{"formula": "LaSnBi", "sg": "Cmcm", "case": "(021) surface", "xc": "r²SCAN+rVV10", "surface energy [J/m²]": 0.9}
{"formula": "YSi2", "sg": "P6/mmm", "case": "dilute In solute", "xc": "r2SCAN", "heat of solution of In [eV]": 0.52, "heat of solution of In at saturation [eV]": 0.58, "change of volume by one atom of In [Å³]": 14.0}
{"formula": "C49 TiSi2", "sg": "Cmcm", "case": "interstitial Se", "xc": "r2SCAN", "remark": "with the framework broken", "binding energy of one added Se atom [eV]": -5.84}
{"formula": "yttrium nickel germanide Y3Ni6Ge5", "sg": "Immm", "xc": "r2SCAN", "volume [Å³ per atom]": 15}
{"formula": "praseodymium rhenium oxide Pr3Re2O10", "sg": "C2/m", "xc": "r²SCAN+rVV10", "density-of-states mass of the electrons [mₑ]": 4.37, "density-of-states mass of the holes [mₑ]": 6.81, "electrons' least distance to the next band, among the states near their edge [eV]": 0.18, "electron mass in the lightest direction [mₑ]": 3.26, "electron mass in the heaviest direction [mₑ]": 8.65, "distance from the electrons' edge to the other spin's [eV]": 0.00}
{"formula": "Cu5Au4 intermetallic", "sg": "I4/mmm", "xc": "r2SCAN", "volume [Å³ per atom]": 14}
{"formula": "strontium palladium silicide SrPd2Si2", "sg": "I4/mmm", "xc": "r2SCAN", "theoretical band gap [eV]": 0.0}
{"formula": "mercury cadmium vanadium telluride Hg8Cd3VTe12", "sg": "P1", "xc": "r²SCAN+rVV10", "largest atomic moment [μB]": 2.45, "magnetisation [T]": 0.00, "lead of parallel spins over the best other order [meV per magnetic atom]": -5}
{"formula": "Ba5SrIr4O18", "sg": "C2", "xc": "r2SCAN", "magnetic moment [μB per atom]": 0.0}
{"formula": "La3Ga intermetallic", "sg": "Pm-3m", "xc": "r2SCAN", "remark": "the magnetic order is undecided", "largest atomic moment [μB]": 0.09, "magnetisation [T]": 0.04, "size of the spin polarisation at Fermi level [%]": 13, "lead of parallel spins over the best other order [meV per magnetic atom]": 1}
{"formula": "CdGaSbSe", "sg": "R3m", "xc": "HSE06", "theoretical band gap [eV]": 1.0}
{"formula": "(10-10) kappa-Hf9Mo4B surface", "xc": "RPBE", "adsorption energy of O by RPBE [eV]": -3.18, "adsorption energy of C by RPBE [eV]": 0.23, "adsorption energy of C less that of O by RPBE [eV]": 3.41}
{"formula": "NaCaLaRuO6", "sg": "Pc", "xc": "r2SCAN", "volume [Å³ per atom]": 13}
{"formula": "Ca5Al2Bi6 intermetallic", "sg": "Pbam", "xc": "r2SCAN", "density [g/cm³]": 6.22, "energy above competing phases [meV/atom]": -4, "cohesive energy [eV/atom]": 3.16, "states at Fermi level [per eV per atom]": 0.18}
{"formula": "calcium magnesium nitride", "sg": "P-3m1", "xc": "r²SCAN+rVV10", "volume [Å³ per atom]": 13}
{"formula": "barium iron zirconium fluoride Ba2FeZr3F20", "sg": "P1", "xc": "r2SCAN", "shear modulus [GPa]": 10, "Young's modulus [GPa]": 26}
{"formula": "Nb2Fe3Co", "sg": "P63/mmc", "case": "element: Fe", "xc": "r²SCAN, calibrated", "isomer shift of ⁵⁷Fe [mm/s]": -0.22}
{"formula": "Fe3Co4Al intermetallic", "sg": "P4/mmm", "case": "neutral vacant cobalt site (Va_Co)", "xc": "r2SCAN", "change of the net moment by a vacancy [μB]": -2.81}
{"formula": "La3Si6N11", "sg": "P4bm", "xc": "HSE06", "theoretical band gap [eV]": 4.3}
{"formula": "osmium silicide Os2Si", "sg": "Pnma", "xc": "r2SCAN", "volume [Å³ per atom]": 13}
{"formula": "Y16Ru15SbO48", "sg": "P-1", "xc": "r2SCAN", "density [g/cm³]": 6.91, "energy above competing phases [meV/atom]": 99, "cohesive energy [eV/atom]": 6.18, "states at Fermi level [per eV per atom]": 0.22}
{"formula": "sodium indium selenide NaInSe2", "sg": "I-42d", "xc": "r²SCAN+rVV10", "density [g/cm³]": 4.18, "energy above competing phases [meV/atom]": 41, "cohesive energy [eV/atom]": 3.27}
{"formula": "Tl24MgZn7Cl40", "sg": "I-4m2", "case": "(112) surface", "xc": "r2SCAN", "remark": "perhaps lowered by a distortion", "surface energy [J/m²]": 0.2}
{"formula": "ordered LiIn0.5Al0.5Te2", "sg": "C2", "xc": "r²SCAN+rVV10", "magnetic moment [μB per atom]": 0.0}
{"formula": "Hf3GeC2", "sg": "P63/mmc", "xc": "r2SCAN", "density [g/cm³]": 11.88, "energy above competing phases [meV/atom]": -8, "cohesive energy [eV/atom]": 7.40, "states at Fermi level [per eV per atom]": 0.25}
{"formula": "magnesium indium selenide Mg5In2Se8", "sg": "P-3m1", "xc": "r²SCAN+rVV10", "binding energy of a hydrogen-like donor [meV]": 17.7, "orbital radius of a hydrogen-like donor [Å]": 30.0, "static permittivity that screens a point charge": 13.5}
{"formula": "LiCu15Ga16Te16S16", "sg": "P1", "xc": "r²SCANh", "magnetic moment [μB per atom]": 0.0}
{"formula": "cadmium beryllium selenide Cd3BeSe4", "sg": "P-43m", "xc": "derived from HSE06, and from the study of doping limits (r²SCAN+rVV10, against HSE06's band edges)", "span between the two doping limits [eV]": 2.56}
{"formula": "ordered ZnSn0.5Ge0.5P2", "sg": "I-4", "xc": "HSE06 with spin-orbit coupling where it matters, at 300 K", "density-of-states mass of the holes in HSE06 [mₑ]": 0.87}
{"formula": "silver magnesium aluminum sulfide AgMg2AlS4", "sg": "Pmn2_1", "case": "(110) slab", "xc": "r²SCAN+rVV10", "ionization energy [eV]": 6.2}
{"formula": "LaP2", "sg": "Cc", "xc": "r2SCAN", "formation energy [eV per atom]": -1.3}
{"formula": "SrNi4As2", "sg": "P42/mnm", "xc": "r2SCAN", "magnetic moment [μB per atom]": 0.0}